Simulation summary

| Compound | Symmetry | System | Method | Remark | Result | measured |
|---|---|---|---|---|---|---|
| NbMoS4 | C2/m, No. 12 | ultrathin sheet, 1L | PBE+D3(BJ) | - | cleavage energy 0.57 J/m² | - |
| C40 CrSi2 | P6222 | (0001) surface, 8.4 Å film | LAK | doubtful: it includes the strain energy of another functional's geometry | E_surf 1.92 J/m² | - |
| Nb2RuPt(110) slab | P4/mmm, No. 123 | 8.1 Å thin film | r2SCAN meta-GGA | - | computed band gap E_g 0.00 eV | - |
| ScSbSeTe2 | - | neutral selenium-on-antimony antisite in a sheet, 35-atom supercell, elemental reference states | DFT (PBE) | doubtful: it includes the strain energy of another functional's geometry | defect formation energy 0.84 eV | - |
| B20 cobalt monogermanide | P213, No. 198 | gallium substitutional on germanium, 1/16 substitution | PET-OMAD-S (machine-learned potential) | - | substitution energy -0.15 eV | - |
| PdAl2(111) slab | Fm-3m, No. 225 | 17.2 Å thin film | AM05 | - | near-Fermi-level density of states (DOS, window half-width ≈ 0.2 eV) 0.382 states/eV per atom | - |
| 2H-molybdenum ditelluride | - | ultrathin sheet, 1L | DFT-LDA | - | IP 5.14 eV | MoTe2 (P63/mmc): ionisation energy = 4.9 eV ((0001) face, photoemission) |
| Ba3CdO4 | Pm-3m | - | DFT (PBE) | doubtful: the cell and its end members may not have kept one structure | formation energy referenced to the Fm-3m phases of BaO and CdO 109.8 meV/atom | - |